Computed values

## c-silicon, interstitial niobium atom (Nb_i), charge +1, spin 1, about C3v symmetry, nucleus: Si with 4 Si at 2.33 to 2.44 Å and 1 Nb at 2.49 Å, 2.49 Å from the atom with the most spin, mean of 3 alike
PBEsol on HSE06 geometries results
remark: sensitive to the k-mesh
net spin on the atom (in its Voronoi cell): 0.048 electrons

## a-InGaZnO4, O atom (bonded to 1 In and 3 Zn at 1.93 to 2.36 Å), quenched structure 8, no defects
HSE06 on r²SCAN geometries results
remark: such values missed their lab check; a learned potential made the glass
quadrupole coupling C_Q of ¹⁷O: 1.97 MHz

## gaseous MoCl3(NCMe), name: (acetonitrile)trichloromolybdenum
ωB97X-D3(BJ) results
Hirshfeld spin population on the acetonitrile ligand: 0.11

## the gas-phase reaction Ge(NMe2)4 → GeH(NMe2)3 + MeN=CH2
PBE0-D3(BJ) results
magnitude of the transition state's imaginary frequency: 768 cm-1
C-H distance in the transition state (breaking bond): 1.871 Å
Ge-N distance in the transition state (breaking bond): 2.090 Å
Ge-H distance in the transition state (forming bond): 1.811 Å

## substrate-free ZrO2 film 8 cation layers thick, cut parallel to the (112) plane of the tetragonal P42/nmc crystal, hkl in the 3.6 × 3.6 × 5.2 Å cell setting, 3 H2O/37 Å² adsorbed on each face
one-shot HSE06 on r²SCAN+rVV10 orbitals and geometries results
remark: not checked against measurements; it may have no barrier to the lower form; some molecules are loosely bound and turn easily; sensitive to the arrangement of H; only metastable
change in ionisation energy from the bare film (from the bulk band edge, mean of both faces): 0.98 eV

## gaseous Ag(N2)⁻, singlet, anion of: (dinitrogen)silver
ωB97X-D3(BJ) results
zero-point energy: 0.160 eV

## surface reaction CCCC_ads → CCC_ads + C_ads over Ru(0001)
r²SCAN+rVV10//rev-vdW-DF2 results
remark: not checked against measurements
reaction energy (each species adsorbed separately): -0.84 eV

## the reaction SiClF* → SiCl* + F* on Si/Ti-terminated Ti5Si3(0001)
RPBE//rev-vdW-DF2 results
remark: the program warned about an electronic state; the barrier may be too low, as DFT didn't follow the whole path
activation barrier from the adsorbed reactant: 0.34 eV

## perovskite SrHfO3 with 2 Nb for Hf and 1 Sr vacancy in 8 formula units, lowest arrangement found, stress-free, space group P1
DD-PBE0 on r²SCAN+rVV10 geometries results
remark: not checked against measurements
computed band gap: 5.16 eV

## wurtzite GaN with Mg on 33.3% of the cation sites and Nb on 16.7% of the cation sites, stress-free, one quasi-random Ga24Mg16Nb8N48 cell, single domain
r²SCAN+rVV10 results
remark: not checked against measurements
elastic constant C11: 259 GPa
elastic constant C12: 121 GPa
elastic constant C13: 100 GPa
elastic constant C33: 200 GPa
elastic constant C44: 73 GPa

## a-InZnO (In:Zn = 1:3), O atom (bonded to 4 Zn at 1.86 to 2.08 Å), quenched structure 1, no defects
HSE06 on r²SCAN geometries results
remark: such values missed their lab check; a learned potential made the glass
quadrupole coupling C_Q of ¹⁷O: 2.75 MHz

## rhodium monotelluride in No. 194
PBEsol + Boltzmann transport results
remark: the same calculation in r2SCAN missed its lab check
phonon-limited resistivity at 373 K (along a): 28.2 μΩ cm
phonon-limited resistivity at 373 K (along c): 25.0 μΩ cm
phonon-limited resistivity at 373 K (averaged over directions): 27.1 μΩ cm

## isolated neutral Ca–In diatomic system, interaction energy as a fraction of the bare internuclear repulsion, lowest state identified
scalar-relativistic r²SCAN results
remark: not checked against measurements
screening function (0.25 Å apart): 0.180
screening function (0.3 Å apart): 0.142
screening function (0.35 Å apart): 0.112
screening function (0.4 Å apart): 0.0898
screening function (0.45 Å apart): 0.0732
screening function (0.5 Å apart): 0.0607

## gaseous SnBr2I, name: dibromoiodotin
binary-encounter-Bethe (BEB) theory on Hartree-Fock orbitals with an ωB97M-V threshold results
remark: not checked against measurements
total electron-impact ionization cross section at 70 eV: 16.3 Å²
total electron-impact ionization cross section at 100 eV: 15.0 Å²
total electron-impact ionization cross section at 200 eV: 10.9 Å²
total electron-impact ionization cross section at 500 eV: 6.01 Å²
total electron-impact ionization cross section at 1000 eV: 3.54 Å²

## isolated neutral B–Sc diatomic system, lowest electronic state found, relative to the separated-atom limit
scalar-relativistic LDA results
remark: not checked against measurements
interaction energy (0.35 Å apart): 709.1 eV
interaction energy (0.4 Å apart): 507.7 eV
interaction energy (0.45 Å apart): 376.2 eV
interaction energy (0.5 Å apart): 286.3 eV
interaction energy (0.6 Å apart): 171.4 eV
interaction energy (0.7 Å apart): 100.6 eV

## titanium nitride in No. 225, platinum on the nitrogen site (PtN), Δμi ≤ 0 and vacancy E_f ≥ 0 as the only bounds on the rich limits, no limits from other compounds
optB86b-vdW on r²SCAN geometries results
remark: not checked against measurements
solution energy (Ti-rich, Pt from bulk Pt): 4.01 eV
solution energy (N-rich, Pt from bulk Pt): 6.53 eV

## amorphous In-Ga-Zn-O (In:Ga:Zn = 3:1:1), In atom (with a share of the trapped electrons; neighbours O at 2.10, 2.16, 2.27 and 2.47 Å; nearest metal Zn at 2.61 Å; 3.24 Å from the defect) at interstitial H (charge -1; as a hydroxyl; nearest metals In at 2.7 Å, In at 2.8 Å, In at 2.9 Å, In at 3.0 Å and Zn at 3.1 Å)
r2SCAN results
remark: such values missed their lab check, which had only other elements; a learned potential made the glass; metals trap two of the electrons, and in HSE06 such forms are almost never as stable as charge +1; includes a lasting rearrangement of the glass
quadrupole coupling C_Q of ¹¹⁵In: -403 MHz
field-gradient asymmetry η: 0.17

## Ni_3 cluster on the clean W-terminated WC(0001) surface, energetically preferred 3D or upright adsorption geometry
r²SCAN+rVV10 results
shortest Ni-Ni distance within the cluster: 2.32 Å
shortest distance to a surface W atom: 2.41 Å
net Bader charge on the cluster: -0.76 e
net Hirshfeld spin moment on the cluster: 1.7 μB
adhesion energy against the free cluster frozen in this shape (positive if bound): 7.61 eV

## MoOF(a) → MoF(a) + O(a) on the Mo(110) surface with a preadsorbed nitrogen density of 7.1 atoms/nm², 1.12 nm² surface supercell
optB88-vdW//rev-vdW-DF2 results
remark: the same calculation in rev-vdW-DF2 missed its lab check on clean surfaces' barriers; the barrier may be too high, as the path starts above the reactants' lowest state; the saddle has no imaginary mode on a rigid slab
energy of the transition state less that on the clean surface, both relative to the gas: 0.28 eV

## perovskite SrTiO3 with 1 Ti substituting for Sr and 1 Sr vacancy per 4 formula units, lowest-energy configuration found, zero stress, space group P1, pseudocubic axes with a ≤ b ≤ c
LDA results
remark: not checked against measurements
lattice constant a: 3.717 Å
lattice constant b: 3.899 Å
lattice constant c: 3.958 Å
volume per formula unit: 57.18 Å³
mean bond angle at the anions that join octahedra: 158.1 degrees
largest deviation of a cell angle from 90°: 3.5 degrees

## (111) SrTiO3/SrSnO3 perovskite SL, (m, n) = (3, 1) cation planes, relaxed to stress σ = 0, SG C2/m, pc axes a ≤ b ≤ c, single domain, T = 0 K, const. strain
r²SCAN+rVV10 with PBEsol's Born charges and ε∞ results
remark: this method missed its lab check; omits the quantum motion that keeps real SrTiO3 non-polar
permittivity between fields of ±1 MV/cm (normal to the layers): 57.5
polarization induced by 1 MV/cm (normal to the layers): 5.00 μC/cm²
energy density stored at 1 MV/cm (normal to the layers): 2.49 J/cm³

## Br atom loss from gaseous WCl2Br3 to form WCl2Br2
r²SCAN-D4//ωB97X-D3(BJ) results
remark: not checked against measurements
bond dissociation energy at 0 K: 2.25 eV

## niccolite (nickel arsenide)
RPBE results
remark: not checked against measurements; the lattice has imaginary phonons at 295 K in one or more functionals
ballistic conductance per area (across the (0001) plane): 0.990 ×10¹⁵ S/m²
ballistic conductance per area (across the (10-10) plane): 0.897 ×10¹⁵ S/m²
ballistic conductance per area (across the (11-20) plane): 0.921 ×10¹⁵ S/m²
ballistic conductance per area (across the (10-11) plane): 0.908 ×10¹⁵ S/m²
ballistic conductance per area (mean over all planes): 0.912 ×10¹⁵ S/m²

## the gas-phase dissociative ionization e⁻ + Si(iBu)Cl2 → Si(iBu)Cl⁺ + Cl + 2 e⁻
CCSD(T)//ωB97X-D3(BJ) results
remark: not checked against measurements
thermochemical threshold energy at 0 K: 11.53 eV